NaH2S2O4 (C2), Te substituting for S (3-fold site), 1 in 8; r2SCAN; a: 14.77 angstrom; lattice parameter c: 5.541 angstrom; average nearest-neighbor distance at the 3-coordinate dopant site: 1.809 angstrom; volume change per atom: 4.897 %
ZrFeSb (P63mc), (11-20) surface, 10.8 Å thin film; GAM; WF: 3.8 eV
Ti4FeRh (P4/mmm); PBEsol; lowest optical-branch frequency at the BZ center (negative for an imaginary mode): 108.6 cm⁻¹
InGa2BAs4 (R3m), (11-20) surface, 3.9 Å thin film; r2SCAN+D3(BJ); E_vac − E_CBM: 3.7 eV
LiSO3F (C2/m), sheet, 1 layer; mBEEF; calculated energy band gap: 6.9 eV
Al3GaSe2S2Te2 (P1); r2SCAN; optical reflectivity at a wavelength of 589 nm: 20.55 %; index of refraction n for 589 nm light: 2.659; optical extinction coefficient at a wavelength of 589 nm: 0.000; index of refraction n for 193 nm light: 2.144; optical extinction coefficient at a wavelength of 193 nm: 1.976
ordered Mg0.5Cd0.25Zn0.25Te (Amm2), neutral Te vacancy defect (next to 1 Cd, 2 Mg and 1 Zn), 48-atom supercell, elemental reference states; AM05 (remark: doubtful: it includes the strain energy of another functional's geometry); defect formation energy: 2.8 eV
IrIn3 (P42/mnm), Ge-on-In substitution (8-fold site), 1 in every 24 substituted; r2SCAN; substitution energy E_sub: 0.9 eV